Simulation summary

Q: What does PBEsol give for the (100) surface of HfZrAu4 (space group C2/m) (17.4 Å film)?
A: The D(E) averaged from about 0.2 eV below to about 0.2 eV above EF is 0.775 states/eV per atom.

Task: estimate the r2SCAN result for the (101) surface of Ta2Si (space group I4/mcm) (3.9 Å film) (remark: doubtful: it includes the strain energy of another functional's geometry).
Answer: E_surf 2.59 J m-2

Q: What does r2SCAN give for a (10-10) thin film of palladium ditelluride (PdTe2) (about 11 Å thick, with S for the outermost Te)?
A: The D(E) averaged from about 0.2 eV below to about 0.2 eV above EF is 0.420 states/eV per atom.

Q: What does PBE give for the (100) surface of ZrO2 (space group Pca21) (10.5 Å film) (remark: doubtful: a label or description may not fit the structure that was computed)?
A: The ionization energy is 7.29 eV.

Task: estimate the PBEsol result for a sheet of InGaS2 (remark: doubtful).
Answer: ionization energy 6.56 eV

Q: What does LDA give for the (11-20) rhombohedral Li4NCl surface (space group R-3m) (7.2 Å film)?
A: The ionization energy is 3.73 eV.

Task: estimate the r2SCAN+D3(BJ) result for an Al substitutional on Si in monoclinic Sn3GeSi2N8 (space group C2) (1 in 4) (remark: doubtful: the moment doesn't fit the electron count, so bands are partly filled on this k-mesh).
Answer: total spin moment ms of the cell 0.505 μB and largest single-site spin moment (m_max) 0.136 μB

Q: What does MACE-MPA-0 (machine-learned potential) give for YFeCoB2 (space group I-4m2)?
A: The mixing enthalpy with respect to I4/mmm YCo2B2 and I4/mmm YFe2B2 is -14.80 meV/atom.

Q: What does PBEsol give for the (11-20) trigonal GaAlAsSb surface (space group P3m1) (4.2 Å film)?
A: The mean distance to the closest neighbouring atom is 2.456 Å, the slab thickness between the outermost nuclei is 2.865 Å and the smallest interatomic separation is 2.410 Å.

Task: estimate the rVV10 result for a sheet of 1T-HfSe2 (space group P-3m1) (2 layers).
Answer: energy of cleavage 0.40 J m-2

Task: estimate the PBE result for a Cl substitutional on O (next to 1 Zr) in tetragonal PZT 50/50 (Pb2ZrTiO6) (space group P4mm) (16.7% Cl).
Answer: mean nearest-neighbor distance dNN of the dopant site 2.485 Å and lattice volume change on a per-atom basis 42.04 %

In the lab, Ag2S (P21/c) shows an electron affinity of 3.66 eV.
Task: estimate the PBEsol result for the (100) surface of Ag2S (space group Cmcm) (7.0 Å film).
Answer: conduction band minimum below the vacuum level 4.25 eV